| formula | system | theory | substitution energy E_sub [eV] |
|---|---|---|---|
| cubic magnesium hexafluorozirconate | Bi substitutional on Zr, substituted fraction x = 1/4 | PBEsol | 9.12 |